Computed values

crystal  case  method  remark  initial-state O 1s binding-energy shift (relative to its element's mean in the defect-free film) [eV]  initial-state O 1s binding-energy shift (relative to the same atom without the defect) [eV]
amorphous InGaZnO4  O atom (bonded to 1 In and 2 Ga; 2.70 Å from the defect) at interstitial H (charge -1; as a hydroxyl; nearest metals Ga at 2.5 Å, Ga at 2.5 Å, Ga at 2.8 Å, Ga at 2.9 Å and In at 3.0 Å)  r2SCAN  not checked against measurements; a learned potential made the glass; metals trap two of the electrons, and in HSE06 such forms are almost never as stable as charge +1; includes a lasting rearrangement of the glass; without the cell's charged background, about 0.2 eV higher per unit of positive charge; with the core hole its sign may differ  -0.09  -0.51
amorphous In-Ga-Zn oxide (In:Ga:Zn = 10:1:1)  O atom (bonded to 3 In and 1 Zn; 3.34 Å from the defect) at interstitial H (charge -1; as H on metal; nearest metals In at 1.8 Å, In at 2.1 Å, In at 2.9 Å, In at 2.9 Å and In at 3.2 Å)  r2SCAN  not checked against measurements; a learned potential made the glass; usually not the lowest form at this charge; without the cell's charged background, about 0.2 eV higher per unit of positive charge; with the core hole its sign may differ  0.18  -0.11